First-principles data

r²SCAN+rVV10 run on Si(100)(2×1) with 0.5 ML OH and 0.5 ML H paired on each dimer, with OH confined to one side of the row, surface Si atom (bonded to O and 2 Si, and to Cl of the adsorbate; 1.5 Å below the adsorbate-free surface's top heavy atom) beside reacted PCl3 (split into Cl2P (on Si) and Cl (on Si)), surface coverage 0.85 nm⁻² (remark: the surface is metastable, as it has a lower form; other products may be lower) finished: bond length Si-O = 1.65 Å, shortest bond length Si-Si = 2.33 Å, longest bond length Si-Si = 2.35 Å, bond length Si-Cl (to the adsorbate) = 2.10 Å